Compound, Functional, Hirshfeld charge on the Rh in the first reactant [e], C-H distance (reacting bond in the second reactant) [Å], C-H Mayer bond order (reacting bond in the second reactant), Hirshfeld charge on the C in the second reactant [e]
gas-phase oxidative addition Rh(EtCp)(CO) + CH4 → RhH(EtCp)(CH3)(CO), ωB97X-D3(BJ), 0.21, 1.10, 1.00, -0.17